Calculations on the reaction Ir(CH2CHCH2)(CO)3* → Ir(CH2CHCH)(CO)3* + H* on Ir(211) precovered with 5.5 H per nm² (1.82 nm² cell) with harmonic transition-state theory on RPBE//rev-vdW-DF2 (remark: an adsorbed state may be short-lived; it may split as it lands; may be too fast, as any rise to the separated fragments isn't counted) yield a log10 of the rate constant of the forward reaction in s⁻¹ at 200 °C of 6.0, a log10 of the rate constant of the forward reaction in s⁻¹ at 300 °C of 7.2 and a log10 of the rate constant of the forward reaction in s⁻¹ at 400 °C of 8.0.

With harmonic transition-state theory on rev-vdW-DF2, we obtain for the reaction Mo((CH3)3CN)2Cl2* → Mo((CH3)3CN)Cl2* + (CH3)3CN* on Mo(110) precovered with 11.4 Si per nm² (1.75 nm² cell) (remark: this method missed its lab check on clean surfaces' barriers; the surface itself rearranges; an adsorbed state may be short-lived; the barrier may be too high, as the path starts above the reactants' lowest state; may be too fast, as any rise to the separated fragments isn't counted) a log10 of the rate constant of the forward reaction in s⁻¹ at 200 °C of 3.6, a log10 of the rate constant of the forward reaction in s⁻¹ at 300 °C of 5.2 and a log10 of the rate constant of the forward reaction in s⁻¹ at 400 °C of 6.3.

With harmonic transition-state theory on optB88-vdW//rev-vdW-DF2, we obtain for the elementary step Al(C₂H₅)₃* → Al(C₂H₅)₂* + C₂H₅* over Al/Ni-terminated NiAl(110) at an iPr-dad precoverage of 1.2 per nm² (1.64 nm² cell, iPr-dad: 1,4-diisopropyl-1,4-diazabutadiene) (remark: the same calculation in rev-vdW-DF2 missed its lab check on clean surfaces' barriers; no saddle, and the path may rise further; may be too fast, as any rise to the separated fragments isn't counted) a log10 of the rate constant of the forward reaction in s⁻¹ at 200 °C of 12.5, a log10 of the rate constant of the forward reaction in s⁻¹ at 300 °C of 12.6, a log10 of the rate constant of the forward reaction in s⁻¹ at 400 °C of 12.8 and a log₁₀ of the reaction probability per gas-surface collision at 300 °C, without blocking by the layer of 0.0.

Calculations on the bond-breaking step that turns adsorbed TiCl₄ into adsorbed TiCl₃ plus chlorine adatom on Si/Ti-terminated Ti₅Si₃(0001) with harmonic transition-state theory on rev-vdW-DF2 (remark: this method missed its lab check on barriers; the program warned about an electronic state; it probably has a faster way to split) yield a log10 of the rate constant of the forward reaction in s⁻¹ at 200 °C of 12.1, a log10 of the rate constant of the forward reaction in s⁻¹ at 300 °C of 12.1, a log10 of the rate constant of the forward reaction in s⁻¹ at 400 °C of 12.2, a log10 of the reverse rate constant in s⁻¹ at 300 °C, per site at unit coverages of -7.8 and a log10 of the reactive sticking coefficient at 300 °C of 0.0.